La2PtAs2 [P63/mmc], (11-28) slab | RPBE | hydrogen adsorption energy calculated with the RPBE functional -0.19 eV | E_ads of CO (RPBE) -1.19 eV | E_ads(H) − E_ads(CO) (RPBE) 1.00 eV
rock-salt MnN [Fm-3m], (110) surface | RPBE | hydrogen adsorption energy calculated with the RPBE functional -0.36 eV | E_ads of OH (RPBE) -0.18 eV | E_ads(H) − E_ads(OH) (RPBE) -0.18 eV
LiNiCuSi [F-43m], (110) surface | RPBE | hydrogen adsorption energy calculated with the RPBE functional -0.41 eV
MnPd4Cd3 [P21/m], (001) slab | RPBE | hydrogen adsorption energy calculated with the RPBE functional -0.01 eV
Sc2PS [R-3m], (10-14) surface, slab: large | RPBE | hydrogen adsorption energy calculated with the RPBE functional 0.53 eV | E_ads of CO (RPBE) -0.42 eV | E_ads(H) − E_ads(CO) (RPBE) 0.96 eV
TiNbO4 [Pc], (11-1) slab, slab: large | RPBE | hydrogen adsorption energy calculated with the RPBE functional 0.03 eV
Ca2La12PtTe13 [R-3], (3-1-24) surface | RPBE | hydrogen adsorption energy calculated with the RPBE functional -0.45 eV
Lu5Sb2Te2 [I4/mmm], (001) slab, slab: large | RPBE | hydrogen adsorption energy calculated with the RPBE functional 0.00 eV | E_ads of CO (RPBE) -0.60 eV | E_ads(H) − E_ads(CO) (RPBE) 0.61 eV